DFT results

Al3 Cu1 Ni2 (No. 65), neutral Ni<sub>Cu</sub> center, 24-atom host supercell, chemical potentials taken from the elemental phases by GGA-PBEsol -> ΔE<sub>f</sub> -0.89 eV
c-Si, neutral F<sub>i</sub> center, 32-atom host supercell, chemical potentials taken from the elemental phases by r²SCAN (remark: doubtful: it includes the strain energy of another functional's geometry) -> ΔE<sub>f</sub> -1.48 eV
reidite (ZrSiO<sub>4</sub>) (No. 88), neutral V<sub>Zr</sub> center, 24-atom host supercell, chemical potentials taken from the elemental phases by GGA-PBE -> ΔE<sub>f</sub> 16.48 eV
As3 In4 Sb1 (No. 8), neutral V<sub>In</sub> center (site 5 of 6), 32-atom host supercell, chemical potentials taken from the elemental phases by GGA-PBEsol -> ΔE<sub>f</sub> 2.39 eV
C2 Si1 Ti1 (No. 156), neutral C<sub>Si</sub> center (site 2 of 4), 48-atom host supercell, chemical potentials taken from the elemental phases by GGA-PBE -> ΔE<sub>f</sub> 4.15 eV
Al1 In3 P4 (No. 215), neutral In<sub>Al</sub> center, 32-atom host supercell, chemical potentials taken from the elemental phases by PET-OMat-S (machine-learned potential) -> ΔE<sub>f</sub> 0.78 eV
Co2 Fe1 Sb2 W1 (No. 51), neutral V<sub>Co</sub> center (next to 2 Fe, 5 Sb and 4 W), 24-atom host supercell, chemical potentials taken from the elemental phases by GGA-PBEsol -> ΔE<sub>f</sub> -0.12 eV
Br1 Hg2 P1 (No. 160), neutral V<sub>Hg</sub> center (3-fold site), 28-atom host supercell, chemical potentials taken from the elemental phases by PET-OMat-S (machine-learned potential) -> ΔE<sub>f</sub> 1.46 eV
Ca1 Pt6 Zr1 (No. 123), neutral V<sub>Ca</sub> center, 32-atom host supercell, chemical potentials taken from the elemental phases by GGA-PBE -> ΔE<sub>f</sub> 3.59 eV
SiGe (P1), neutral Ge interstitial, 48-atom cell, Ge-rich by GGA-PBE (remark: doubtful) -> ΔE<sub>f</sub> 3.41 eV
Zr2N2S (P63/mmc), neutral N-on-S antisite, 30-atom cell, from the pure elements by GGA-PBE (remark: doubtful: it includes the strain energy of another functional's geometry) -> ΔE<sub>f</sub> 3.38 eV
Sb4 Se1 Te5 (No. 1), neutral V<sub>Te</sub> center (site 5 of 5), 30-atom host supercell, chemical potentials taken from the elemental phases by GGA-PBEsol (remark: doubtful: it includes the strain energy of another functional's geometry) -> ΔE<sub>f</sub> 1.71 eV